monoclinic HfO2, S–Sn complex (S_O–Sn_Hf), charge -1, spin 1/2, on the O site with 3 Hf at a mean 2.08 Å, about C1 symmetry, nucleus: S with 1 Sn at 2.38 Å, 3 Hf at 2.39 to 3.06 Å and 1 O at 2.69 Å, part of the defect, 2.38 Å from the atom with the most spin by DD-PBE0 on HSE06 geometries (remark: this charge is never the stable one) -> quadrupole coupling eQVzz/h of ³³S -8.31 MHz, net spin on the atom (in its Voronoi cell) 0.151 electrons
ordered Hf0.5Zr0.5O2 in Pc, substitutional S impurity at the O site (S_O), polar orthorhombic phase, Hf and Zr in alternate (001) planes, charge +1, spin 1/2, on the O site with 2 Hf and 1 Zr at a mean 2.11 Å, about C1 symmetry, nucleus: S with 2 Hf at 2.37 to 2.47 Å, 1 Zr at 2.50 Å and 2 O at 2.60 to 2.65 Å, part of the defect and with the most spin by PBEsol on HSE06 geometries (remark: this charge is never the stable one) -> quadrupole coupling eQVzz/h of ³³S -30.3 MHz, net spin on the atom (in its Voronoi cell) 0.546 electrons
Si, In–S complex (In_Si–S_Si), charge 0, spin 1/2, about C3v symmetry, nucleus: S with 3 Si at 2.38 to 2.39 Å and 1 In at 2.69 Å, part of the defect, 2.38 Å from the atom with the most spin by PBEsol on HSE06 geometries (remark: probably depends on the cell's size) -> quadrupole coupling eQVzz/h of ³³S 14.7 MHz, net spin on the atom (in its Voronoi cell) 0.044 electrons
wurtzite AlN in P63mc, Mg on Al's site next to S on N's site, charge +1, spin 1/2, about Cs symmetry, nucleus: S with 3 Al at 2.19 to 2.22 Å and 1 Mg at 2.35 Å, part of the defect, 3.16 Å from the atom with the most spin by PBEsol on HSE06 geometries (remark: the sign means little, as η is near 1) -> quadrupole coupling eQVzz/h of ³³S -3.81 MHz